At the DFT-r2SCAN level, Cu2SiSe2S (Cmc21, #36) (temperature: 300 K) shows a lattice thermal conductivity within one 100 nm grain (a) of 1.5 W/(m K), a lattice thermal conductivity within one 100 nm grain (b) of 1.6 W/(m K) and a lattice thermal conductivity within one 100 nm grain (c) of 1.9 W/(m K). At the r²SCAN+rVV10 level, InSe (Pnnm) (at 600 K) shows a lattice thermal conductivity within one 100 nm grain (a) of 0.83 W/(m K), a lattice thermal conductivity within one 100 nm grain (b) of 1.6 W/(m K) and a lattice thermal conductivity within one 100 nm grain (c) of 1.7 W/(m K). At the r²SCAN+rVV10 level, CdKSb (P4/nmm, #129) (temperature: 300 K) shows a lattice thermal conductivity within one 100 nm grain (a) of 1.6 W/(m K), a lattice thermal conductivity within one 100 nm grain (b) of 1.6 W/(m K) and a lattice thermal conductivity within one 100 nm grain (c) of 0.66 W/(m K). According to r²SCAN+rVV10, ScBiSe3 (P21/m, #11) (temperature: 300 K) has a lattice thermal conductivity within one 100 nm grain (a) of 0.94 W/(m K), a lattice thermal conductivity within one 100 nm grain (b) of 2.1 W/(m K) and a lattice thermal conductivity within one 100 nm grain (c) of 0.76 W/(m K). At the r²SCAN+rVV10 level, GePO3F (P21/c) (at 300 K) shows a lattice thermal conductivity within one 100 nm grain (a) of 2.1 W/(m K), a lattice thermal conductivity within one 100 nm grain (b) of 0.86 W/(m K) and a lattice thermal conductivity within one 100 nm grain (c) of 1.1 W/(m K). At the DFT-r2SCAN level, CrAuS4 (P2/m, #10) (temperature: 600 K) shows a lattice thermal conductivity within one 100 nm grain (a) of 3.2 W/(m K), a lattice thermal conductivity within one 100 nm grain (b) of 15 W/(m K) and a lattice thermal conductivity within one 100 nm grain (c) of 3.9 W/(m K). According to r²SCAN+rVV10, BiLaK2Te4 (P2/m, #10) (temperature: 300 K) has a lattice thermal conductivity within one 100 nm grain (a) of 1.1 W/(m K), a lattice thermal conductivity within one 100 nm grain (b) of 1.5 W/(m K) and a lattice thermal conductivity within one 100 nm grain (c) of 0.87 W/(m K). At the DFT-r2SCAN level, Cd2GeAs4 (Pnma, #62) (temperature: 600 K) shows a lattice thermal conductivity within one 100 nm grain (a) of 0.70 W/(m K), a lattice thermal conductivity within one 100 nm grain (b) of 1.2 W/(m K) and a lattice thermal conductivity within one 100 nm grain (c) of 0.93 W/(m K). At the DFT-r2SCAN level, Sn2Ru3Nb2 (R3m, #160) (temperature: 600 K) shows a lattice thermal conductivity within one 100 nm grain (a) of 3.9 W/(m K), a lattice thermal conductivity within one 100 nm grain (b) of 3.9 W/(m K) and a lattice thermal conductivity within one 100 nm grain (c) of 3.5 W/(m K). At the DFT-r2SCAN level, BaZr4(PO4)6 (R-3) (at 300 K) shows a lattice thermal conductivity within one 100 nm grain (a) of 1.1 W/(m K), a lattice thermal conductivity within one 100 nm grain (b) of 1.1 W/(m K) and a lattice thermal conductivity within one 100 nm grain (c) of 1.1 W/(m K). At the r²SCAN+U level, WCrO4 (Cmmm, #65) (temperature: 300 K) shows a lattice thermal conductivity within one 100 nm grain (a) of 15 W/(m K), a lattice thermal conductivity within one 100 nm grain (b) of 13 W/(m K) and a lattice thermal conductivity within one 100 nm grain (c) of 34 W/(m K). According to DFT-r2SCAN, Tm3NdS6 (P21/m, #11) (temperature: 600 K) has a lattice thermal conductivity within one 100 nm grain (a) of 1.1 W/(m K), a lattice thermal conductivity within one 100 nm grain (b) of 1.9 W/(m K) and a lattice thermal conductivity within one 100 nm grain (c) of 1.4 W/(m K). According to r²SCAN+rVV10, Sr2MgBiSb (Cmc21) (at 600 K) has a lattice thermal conductivity within one 100 nm grain (a) of 0.88 W/(m K), a lattice thermal conductivity within one 100 nm grain (b) of 0.50 W/(m K) and a lattice thermal conductivity within one 100 nm grain (c) of 0.62 W/(m K). At the DFT-r2SCAN level, RuLuSr2O6 double perovskite (temperature: 300 K) shows a lattice thermal conductivity within one 100 nm grain (a) of 2.5 W/(m K), a lattice thermal conductivity within one 100 nm grain (b) of 2.5 W/(m K) and a lattice thermal conductivity within one 100 nm grain (c) of 2.5 W/(m K). At the r²SCAN+rVV10 level, Pd2GeO6 (C2/m, #12) (temperature: 600 K) shows a lattice thermal conductivity within one 100 nm grain (a) of 14 W/(m K), a lattice thermal conductivity within one 100 nm grain (b) of 28 W/(m K) and a lattice thermal conductivity within one 100 nm grain (c) of 11 W/(m K). According to DFT-r2SCAN, PdY2O4 (Pbca, #61) (temperature: 300 K) has a lattice thermal conductivity within one 100 nm grain (a) of 6.9 W/(m K), a lattice thermal conductivity within one 100 nm grain (b) of 8.3 W/(m K) and a lattice thermal conductivity within one 100 nm grain (c) of 3.7 W/(m K).